DFT results

tetragonal Be2CuGaS4 [I-42m, tetragonal], (102) surface plane, 2 S termination above CuBe2GaS2, from the bulk band edges by HSE → ionization potential (IP) 6.27 eV
orthorhombic Fe2Mg3O7 [Cmc2_1, orthorhombic], (100) surface plane, O termination above Fe, O and Mg, from the bulk band edges by r2SCAN+U → ionization potential (IP) 6.69 eV
monoclinic CrS6ScY2 [P2_1/c, monoclinic], (010) surface plane, S termination above S and Y, from the bulk band edges by HSE → ionization potential (IP) 6.44 eV
vacancy-ordered double perovskite Cl6Cs2Pt [Fm-3m, cubic], (110) surface plane, 2 Cl termination above Cs2PtCl2, from the bulk band edges by HSE → ionization potential (IP) 8.06 eV
tetragonal Be2GeP4Sn [I-4, tetragonal], (110) surface plane, P termination above BeSn, from the bulk band edges by HSE → ionization potential (IP) 5.56 eV
triclinic B2GaLi3O6 [P-1, triclinic], (011) surface plane, Li termination above LiO2, from the bulk band edges by HSE → ionization potential (IP) 7.39 eV
monoclinic CaSnSr2Te4 [P2/m, monoclinic], (10-1) surface plane, SrSnTe2 termination above SrCaTe2, from the bulk band edges by HSE → ionization potential (IP) 4.94 eV
monoclinic CoF8Y2 [C2/m, monoclinic], (001) surface plane, a half layer of Co termination above F, from the bulk band edges by HSE → ionization potential (IP) 8.05 eV
LiWSbO6 [Pbcn], (130) surface, ending in half a plane of O over half a plane of O and O, from the bulk band edges by HSE → ionization potential (IP) 9.45 eV
orthorhombic PSi, (001) surface plane, P termination above 2 P, from the bulk band edges by r2SCAN+rVV10 → ionization potential (IP) 5.49 eV
AgGaGeSe4 [I-4], (100) surface, ending in half a plane of Se over half a plane of Se and AgGaGe, from the bulk band edges by HSE → ionization potential (IP) 6.83 eV
λ-BLaO3, (001) surface plane, O termination above La, from the bulk band edges by r²SCAN → ionization potential (IP) 5.39 eV
tetragonal Ge3Ru2, (100) surface plane, Ge termination above Ge and 2 Ru, from the bulk band edges by r²SCAN → ionization potential (IP) 4.61 eV
triclinic FGaO4S [P-1, triclinic], (001) surface plane, a half layer of Ga termination above O, from the bulk band edges by r²SCAN → ionization potential (IP) 9.61 eV
Cu3In3SiSe8 [P-4], (110) surface, ending in Cu2In2Se4 over 2 Se, from the bulk band edges by r2SCAN+rVV10 → ionization potential (IP) 5.46 eV
WMo3S8 [P-6m2], (0001) surface, ending in S over W, from the bulk band edges by r2SCAN+rVV10 → ionization potential (IP) 5.39 eV
orthorhombic CsN3O4 [Pca2_1, orthorhombic], (010) surface plane, O termination above N, from the bulk band edges by r²SCAN → ionization potential (IP) 7.01 eV
monoclinic CsF4V [P2/c, monoclinic], (10-1) surface plane, 3 F termination above 2 V, from the bulk band edges by HSE → ionization potential (IP) 7.36 eV
perovskite BiInO3 [Pna2_1, orthorhombic], (100) surface plane, O termination above O and Bi, from the bulk band edges by r²SCAN → ionization potential (IP) 6.39 eV
Ba2ScGaO5 [Imma], (121) surface, ending in Sc2O3 over O, from the bulk band edges by r²SCAN → ionization potential (IP) 5.26 eV
monoclinic LiMo2O8Sb [C2/c, monoclinic], (20-1) surface plane, O termination above a half layer of Sb and 2 O, from the bulk band edges by r²SCAN → ionization potential (IP) 7.14 eV
monoclinic CuO4Se [P2_1/m, monoclinic], (120) surface plane, O termination above O, from the bulk band edges by HSE → ionization potential (IP) 9.21 eV
monoclinic Ag3RbTe2 [C2/m, monoclinic], (010) surface plane, Ag3RbTe2 termination above Ag3RbTe2, from the bulk band edges by r2SCAN+rVV10 → ionization potential (IP) 4.34 eV
Ca2PtRhO6 [C2/m], (101) surface, ending in 2 O over O, from the bulk band edges by r²SCAN → ionization potential (IP) 5.59 eV